Calculated properties

Q: What does GGA-PBEsol give for a slab cut parallel to the (100) plane of YScN2 (film thickness ~8 Å, {110}-oriented with respect to the parent cubic axes, Ga in place of the outermost Y)?
A: The electron affinity is 4.38 eV.

Q: What does GGA-PBE give for N substituting for Ge in Si4GeC3 (P-43m) (1 in 4) (remark: doubtful: it includes the strain energy of another functional's geometry)?
A: The ΔE_sub is -4.61 eV.

Q: What does DFT-LDA give for a freestanding sheet of 3R-NbS2 (2L)?
A: The density of states N(E) averaged over approximately E_F ± 0.2 eV is 0.845 states/eV per atom.

Task: estimate the r2SCAN meta-GGA result for the rock-salt HfC(001) surface (No. 225) (t_film = 20.9 Å).
Answer: calculated band-gap energy 0.00 eV

Q: What does PW91 give for a neutral Si-on-Ge antisite (site 1 of 2) in Ge5SiN8 (I-4) (28-atom cell, from the pure elements) (remark: doubtful: it includes the strain energy of another functional's geometry)?
A: The formation energy is -2.59 eV.

Task: estimate the GGA-PBE result for Cd5Se2Te3 (No. 8).
Answer: formation energy -0.51 eV/atom

Task: estimate the GGA-PBE result for the neutral Se(S) defect in PbCdSSe (No. 160) (28-atom simulation cell, with respect to the elemental phases).
Answer: formation energy 0.02 eV

Task: estimate the DFT-LDA result for the Pb(Mo) defect (next to 4 Nb and 4 W) in NbW2Mo2 (No. 107) (25% Pb doping).
Answer: density of states N(E) averaged over approximately E_F ± 0.4 eV 0.761 states/eV per atom

Task: estimate the r2SCAN meta-GGA result for the Ga5AlN6(10-10) surface (No. 157) (t_film = 9.6 Å) (remark: doubtful: it includes the strain energy of another functional's geometry).
Answer: surface formation energy 2.04 J/m2

Q: What does PW91 give for the GeSiO4(110) surface (No. 20) (t_film = 5.1 Å) (remark: doubtful: it includes the strain energy of another functional's geometry)?
A: The surface formation energy is 0.53 J/m2.

Q: What does GGA-PBE give for the Cd(Al) defect (site 2 of 3) in CrAl3O6 (No. 146) (1 out of 12)?
A: The a-axis length is 4.915 Å, the c-axis lattice parameter is 13.39 Å, the average distance from the dopant site to its 6 nearest neighbors is 2.234 Å and the relative change in volume per atom is 3.052 %.

Task: estimate the PET-OMat-S+D3(BJ) (machine-learned potential) result for Ga2TeSe (No. 186) (remark: without LO-TO splitting).
Answer: highest Γ-point phonon frequency 286 cm^-1

Task: estimate the GGA-PBE result for the TaWN2(11-20) surface (No. 187) (t_film = 8.7 Å).
Answer: work function Φ 4.46 eV

Q: What does GGA-PBEsol give for the CuFe(11-20) surface (No. 166) (t_film = 8.7 Å)?
A: The density of states N(E) averaged over approximately E_F ± 0.2 eV is 0.797 states/eV per atom, the spin polarization near E_F is -56.42 % and the maximum local spin moment is 2.818 Bohr magnetons.

Task: estimate the MACE-MPA-0 (machine-learned potential) result for the neutral V(Zr) defect in HfZrNi2Al2 (No. 189) (36-atom simulation cell, with respect to the elemental phases).
Answer: formation energy 3.43 eV

Task: estimate the revPBE+D3(BJ) result for the K3P(0001) surface (No. 194) (t_film = 20.3 Å).
Answer: calculated band-gap energy 0.33 eV